compound  space group  system  functional  outward relaxation of surface Zr atoms relative to the slab center [Å]  outward relaxation of surface O atoms relative to the slab center [Å]
Zr$_6$O$_2$N (011) surface  Pnnm  top layer Zr$_2$O, then Zr$_2$N  DFT (r2SCAN)  -0.09  -0.15